Computed values

Compound  Symmetry  Method  Result
InLaY2  Imm2, orthorhombic  r2SCAN meta-GGA  mean Bader charge on lanthanum atoms 0.46 e; mean Bader charge on yttrium atoms 0.76 e; mean Bader charge on indium atoms -1.97 e
MnNi4Ge  C2/m  r2SCAN meta-GGA  mean Bader charge on manganese atoms 0.68 e; mean Bader charge on nickel atoms -0.17 e; mean Bader charge on germanium atoms 0.01 e
In6Mg5  P-1, triclinic  r2SCAN meta-GGA  mean Bader charge on magnesium atoms 1.44 e; mean Bader charge on indium atoms -1.20 e
Cu2GaPt3  Cmmm, orthorhombic  r2SCAN meta-GGA  mean Bader charge on platinum atoms -0.56 e; mean Bader charge on copper atoms 0.38 e; mean Bader charge on gallium atoms 0.93 e
Cr2CoB2  P4/mbm  r2SCAN meta-GGA  mean Bader charge on chromium atoms 0.93 e; mean Bader charge on cobalt atoms -0.05 e; mean Bader charge on boron atoms -0.90 e
Ca2Ga4La  Immm, orthorhombic  r2SCAN meta-GGA  mean Bader charge on calcium atoms 1.36 e; mean Bader charge on lanthanum atoms 1.47 e; mean Bader charge on gallium atoms -1.05 e
Na2GeO2(OH)2·5H2O  P21, monoclinic  r²SCAN+rVV10  mean Bader charge on sodium atoms 0.89 e; mean Bader charge on germanium atoms 2.43 e; mean Bader charge on oxygen atoms -1.30 e; mean Bader charge on hydrogen atoms 0.62 e
Ba2F2O  Ibam, orthorhombic  r2SCAN meta-GGA  mean Bader charge on barium atoms 1.60 e; mean Bader charge on oxygen atoms -1.45 e; mean Bader charge on fluorine atoms -0.87 e